Computed values

Crystal & Space group & Functional & Result \\
\hline
Bi2InSe4 & R-3m & PBEsol + spin-orbit coupling & plasma energy (a) 3.3 eV; plasma energy (c) 3.5 eV \\
Y2Zn17 & R-3m & r2SCAN meta-GGA & plasma energy (a) 4.4 eV; plasma energy (c) 4.6 eV \\
RhYZn & Pnma & r2SCAN meta-GGA & plasma energy 3.9 eV; root mean square Fermi speed 0.47 ×10⁶ m/s; states of both spins at Fermi level 0.50 per eV per atom; electron phonon coupling lambda 0.40; transport electron phonon coupling 0.40; phonon energy below which half of the transport coupling lies 13 meV \\
Pt2Si2Sn & P63/mmc & r2SCAN meta-GGA & plasma energy 6.1 eV; root mean square Fermi speed 0.98 ×10⁶ m/s; states of both spins at Fermi level 0.26 per eV per atom; electron phonon coupling lambda 0.41; transport electron phonon coupling 0.41; phonon energy below which half of the transport coupling lies 10 meV \\
LaSbTe & P4/nmm & PBEsol + spin-orbit coupling & plasma energy 4.3 eV; root mean square Fermi speed 0.88 ×10⁶ m/s; states of both spins at Fermi level 0.27 per eV per atom; electron phonon coupling lambda 0.38; transport electron phonon coupling 0.60; phonon energy below which half of the transport coupling lies 11 meV \\
AlNdPt & Pnma & r2SCAN meta-GGA & plasma energy 3.3 eV; root mean square Fermi speed 0.37 ×10⁶ m/s; states of both spins at Fermi level 0.62 per eV per atom; electron phonon coupling lambda 0.58; transport electron phonon coupling 0.57; phonon energy below which half of the transport coupling lies 10 meV \\
Pd3Te2 & R32 & PBEsol + spin-orbit coupling & plasma energy 3.7 eV; root mean square Fermi speed 0.58 ×10⁶ m/s; states of both spins at Fermi level 0.32 per eV per atom; electron phonon coupling lambda 0.18; transport electron phonon coupling 0.19; phonon energy below which half of the transport coupling lies 14 meV \\
B2Nb3 & P4/mbm & r2SCAN meta-GGA & plasma energy 4.7 eV; root mean square Fermi speed 0.63 ×10⁶ m/s; coupling weighted logarithmic mean phonon energy 32 meV; coupling weighted root mean square phonon energy 38 meV; lambda times mean square phonon energy 310 meV²; phonon energy below which half of lambda lies 29 meV \\
Al2Au2Th & P4/nmm & r2SCAN meta-GGA & plasma energy 4.6 eV; root mean square Fermi speed 0.68 ×10⁶ m/s; states of both spins at Fermi level 0.36 per eV per atom; electron phonon coupling lambda 0.33; transport electron phonon coupling 0.35; phonon energy below which half of the transport coupling lies 9.7 meV \\
Al4Ge2IrY2 & I4/mmm & r2SCAN meta-GGA & plasma energy 3.2 eV; root mean square Fermi speed 0.59 ×10⁶ m/s; coupling weighted logarithmic mean phonon energy 18 meV; coupling weighted root mean square phonon energy 21 meV; lambda times mean square phonon energy 100 meV²; phonon energy below which half of lambda lies 18 meV \\
Al3Ge2PtSc3 & P-62m & PBEsol + spin-orbit coupling & plasma energy 3.0 eV; root mean square Fermi speed 0.35 ×10⁶ m/s; states of both spins at Fermi level 0.50 per eV per atom; electron phonon coupling lambda 0.48; transport electron phonon coupling 0.46; phonon energy below which half of the transport coupling lies 23 meV \\
Ca2Pt3Si & R-3m & r2SCAN meta-GGA & plasma energy (a) 4.0 eV; plasma energy (c) 6.5 eV \\